Calculated properties

1. tetragonal Al2In5Sb7 in No. 119: DFT-r2SCAN ρ 5.242 g/cm³, nearest-neighbor distance averaged over all atoms 2.782 angstrom, a 4.560 angstrom, c 45.11 angstrom, average distance from the In site to its 4 nearest neighbors 2.824 angstrom
2. trigonal La3Lu2O9Y in No. 156: MS-PBEl electron band mass 2.06 m_0
3. hexagonal C2InNb4Sn in No. 187: DFT-PBEsol (remark: without LO-TO splitting) maximum zone-center phonon frequency (no LO-TO splitting) 648 cm-1
4. triclinic Cd2Pb2Se5Sn in No. 2, pressure: 3 GPa: DFT-PBEsol cell volume per atom 24.3 Å^3/atom
5. NiAs-type TeZr in No. 194: LDA+SOC electronic density of states near the Fermi level (within about 0.2 eV) 0.415 states/eV per atom
6. trigonal Hf6NO in No. 147, +1% (0001) biaxial strain: PET-MAD-S 1.6 (machine-learned potential) elastic strain energy 3.173 meV per atom, direction-averaged in-plane stress σ_ip (positive for tension) 2.915 GPa
7. monoclinic CdCu2SiTe4 in No. 5: DFT-r2SCAN photon energy at which the absorption coefficient reaches 10 μm⁻¹ 1.450 eV, reflectivity at 589 nm 29.89 %, n at 589 nm 3.249, absorption index k at 589 nm 0.696, n at 193 nm 1.712, absorption index k at 193 nm 2.127
8. cubic CGe7 in No. 215, -1.6% (111) biaxial strain: TPSS calculated band gap E_g 0.00 eV
9. tetragonal CdCs2O4Ti in No. 82: DFT-PBEsol electron band mass 0.56 m_0
10. trigonal ordered MoS0.5Se1.5 in No. 156, +1.5% (0001) biaxial strain: rev-vdW-DF2 (remark: without LO-TO splitting) maximum zone-center phonon frequency (no LO-TO splitting) 417 cm-1
11. orthorhombic ordered Li0.5Na0.5AlSe2 in No. 25: DFT-PBEsol energy relative to the ordered I-42m structure -1.530 meV per atom
12. orthorhombic Co8Fe3Ir3 in No. 65, +3% strain along [010], no Poisson relaxation: DFT-r2SCAN net spin moment 1.88 μ_B/atom
13. monoclinic Bi4CsTe6 in No. 12: DFT-PBEsol electron band mass 0.15 m_0
14. monoclinic Co2FeSe4 in No. 12: DFT-PBEsol net spin moment 0.19 μ_B/atom
15. trigonal Mo2V in No. 164: WC calculated band gap E_g 0.00 eV
16. tetragonal K2NaO4Sb in No. 82: DFT-r2SCAN cell volume per atom 18.1 Å^3/atom